Simulation summary

Within transition-state theory on optB88-vdW//r²SCAN+rVV10, the reaction N-H* + MoCl5 → N-MoCl4* + HCl at a full inhibitor layer of pinacolborane (bound by HBpin + H* → BC6H12O2* + H2; 1.7 per nm²) on amorphous Si3N4 film surface with NH2 and NH site densities of 4.3 and 4.3 nm⁻², respectively (cell footprint 1.16 nm², gas pressure set to 10 Pa) (remark: not checked against measurements; its edge-sharing tetrahedra may be unusually reactive; one patch of a glass that a learned potential made; other bonds change too; the slab has a lower form; with estimated vibrations) is found to have a base-10 logarithm of the per-site net rate in s⁻¹ at 250 °C, assuming no competing reactions of 0.1, a base-10 logarithm of the per-site net rate in s⁻¹ at 400 °C, assuming no competing reactions of -0.2 and a base-10 logarithm of the per-site net rate in s⁻¹ at 550 °C, assuming no competing reactions of -0.4.
The reaction [C4H9S]* + Mo(NtBu)2(NMe2)2 → NMe2* + [C4H9S]Mo(NtBu)2(NMe2) (Mo(NtBu)2(NMe2)2 = bis(tert-butylimido)bis(dimethylamido)molybdenum) at a full inhibitor layer of butanethiol (bound by BuSH → C4H9S* + ½ H2; 5.6 per nm²), less one molecule per cell, on bare TiN(100) slab (cell footprint 1.78 nm², gas pressure set to 10 Pa) was studied in transition-state theory on rev-vdW-DF2//r²SCAN+rVV10 (remark: not checked against measurements; from a constrained structure, not a true saddle; its electronic state is in doubt; the final products' energy is unknown; the reference layer relaxed to a lower form; with estimated vibrations), where its base-10 logarithm of the per-site net rate in s⁻¹ at 150 °C, assuming no competing reactions equals -74.6, its base-10 logarithm of the per-site net rate in s⁻¹ at 250 °C, assuming no competing reactions equals -61.7 and its base-10 logarithm of the per-site net rate in s⁻¹ at 350 °C, assuming no competing reactions equals -53.0.
The reaction C3H9OSi* + H2 → C3H10OSi + H* at a full inhibitor layer of (dimethylamino)trimethylsilane (bound by SiMe3(NMe2) + H* → SiC3H9* + C2H7N; 3.4 per nm²) on amorphous TiO2 with 4.1 OH per nm² (1.46 nm² cell, gas at 10 Pa) was studied in transition-state theory on r²SCAN+rVV10 (remark: this method missed its lab check on layers' densities and losses; one patch of a glass that a learned potential made), where its base-10 logarithm of the per-site net rate in s⁻¹ at 150 °C, assuming no competing reactions equals -18.5, its base-10 logarithm of the per-site net rate in s⁻¹ at 250 °C, assuming no competing reactions equals -13.8, its base-10 logarithm of the per-site net rate in s⁻¹ at 350 °C, assuming no competing reactions equals -10.9 and its base-10 logarithm of the per-site net rate in s⁻¹ at 450 °C, assuming no competing reactions equals -9.0.
The reaction [O]* + MoO2Cl2 → Cl* + [O]MoO2Cl* at a full inhibitor layer of acetic acid (bound by AcOH → C2H3O* + O* + ½ H2; 3.9 per nm²) on bare Mo(110) (1.54 nm² cell, gas at 10 Pa) was studied in transition-state theory on r²SCAN+rVV10 (remark: not checked against measurements; an unconfirmed saddle; the product can fall back, so it assumes a further step that takes 1 s; with estimated vibrations), where its base-10 logarithm of the per-site net rate in s⁻¹ at 250 °C, assuming no competing reactions equals -5.3, its base-10 logarithm of the per-site net rate in s⁻¹ at 400 °C, assuming no competing reactions equals -4.1 and its base-10 logarithm of the per-site net rate in s⁻¹ at 550 °C, assuming no competing reactions equals -5.0.
Within transition-state theory on HSE06-D3(BJ)//r²SCAN+rVV10, the reaction Ge2H6 → Ge2H5* + H* (with the H going to the surface's N or O, opening one of the surface's Si-N bonds) on a-Si2N2O with mixed termination (1.7 NH2 + 3.4 OH + 3.4 NH per nm²) (cell footprint 1.18 nm², gas pressure set to 10 Pa) (remark: r2SCAN+rVV10 missed its lab check on sticking probabilities; an unconfirmed saddle; its edge-sharing tetrahedra may be unusually reactive; one patch of a glass that a learned potential made; the product can fall back, so it assumes a further step that takes 1 s; the saddle may be that of another motion; the slab has a lower form; with estimated vibrations) is found to have a base-10 logarithm of the per-site net rate in s⁻¹ at 150 °C, assuming no competing reactions of -13.2, a base-10 logarithm of the per-site net rate in s⁻¹ at 250 °C, assuming no competing reactions of -12.7, a base-10 logarithm of the per-site net rate in s⁻¹ at 350 °C, assuming no competing reactions of -12.7 and a base-10 logarithm of the per-site net rate in s⁻¹ at 450 °C, assuming no competing reactions of -12.7.
The reaction Hf(MeCp)2Me(OMe) → Hf(MeCp)2(OMe)* + Me* (Hf(MeCp)2Me(OMe) = methoxo(methyl)bis(methylcyclopentadienyl)hafnium) at a full inhibitor layer of bis(dimethylamino)dimethylsilane (bound by SiMe2(NMe2)2 → SiC6H17N2* + ½ H2; 1.9 per nm²) on bare ruthenium(0001) (cell footprint 1.57 nm², gas pressure set to 10 Pa) was studied in transition-state theory on optB88-vdW//r²SCAN+rVV10 (remark: not checked against measurements; a product has no bond to the surface, and might desorb; an unconfirmed saddle; the inhibitors move aside, over an unknown barrier; the product can fall back, so it assumes a further step that takes 1 s; with estimated vibrations), where its base-10 logarithm of the per-site net rate in s⁻¹ at 150 °C, assuming no competing reactions equals -18.4, its base-10 logarithm of the per-site net rate in s⁻¹ at 250 °C, assuming no competing reactions equals -18.3 and its base-10 logarithm of the per-site net rate in s⁻¹ at 350 °C, assuming no competing reactions equals -18.2.
Within transition-state theory on r²SCAN+rVV10, the reaction Hf(NEtMe)4 → HfC12H32N4(H)* (in which the surface's O-H bond parts, with what it took from the surface in brackets; Hf(NEtMe)4 = tetrakis(ethylmethylamido)hafnium) at a full inhibitor layer of acetylacetone (enol) (bound by Hacac + OH* → C5H7O2* + H2O; 3.3 per nm²) on a-HfO2 (6.7 OH/nm²) (cell footprint 1.19 nm², gas pressure set to 10 Pa) (remark: not checked against measurements; a product has no bond to the surface, and might desorb; crowded by its periodic images; one patch of a glass that a learned potential made; the product can fall back, so it assumes a further step that takes 1 s; with estimated vibrations) is found to have a base-10 logarithm of the per-site net rate in s⁻¹ at 150 °C, assuming no competing reactions of -26.3, a base-10 logarithm of the per-site net rate in s⁻¹ at 250 °C, assuming no competing reactions of -25.2 and a base-10 logarithm of the per-site net rate in s⁻¹ at 350 °C, assuming no competing reactions of -24.4.
The reaction Si-H* + MoOCl4 → Si-Cl* + MoHOCl3 on SiO2(101) (α-cristobalite, 4.9 Si-H/nm²) (cell footprint 1.63 nm², gas pressure set to 10 Pa) was studied in transition-state theory on ωB97M-V//r²SCAN+rVV10 (remark: r2SCAN+rVV10 missed its lab check on sticking probabilities), where its base-10 logarithm of the per-site net rate in s⁻¹ at 150 °C, assuming no competing reactions equals -8.7, its base-10 logarithm of the per-site net rate in s⁻¹ at 250 °C, assuming no competing reactions equals -7.2, its base-10 logarithm of the per-site net rate in s⁻¹ at 350 °C, assuming no competing reactions equals -6.1 and its base-10 logarithm of the per-site net rate in s⁻¹ at 450 °C, assuming no competing reactions equals -5.3.